orthorhombic ordered GaSb<sub>0.75</sub>As<sub>0.25</sub> (Amm2) by WC (remark: doubtful: it includes the strain energy of another functional's geometry) => mixing enthalpy with respect to P42/mnm GaAs and P42/mnm GaSb 16.90 meV per atom